Calculations on monoclinic S3Sc2 [C2/m, #12] with HSE06 yield a calculated band gap of 1.9 eV. Experimentally, S3Sc2 (Fddd) has a band gap of 2.78 eV. With PET-OMat-S (machine-learned potential), we obtain for Ta3Co2Cu [P-3m1] (remark: without LO-TO splitting) a highest zone-center phonon of 229 cm-1.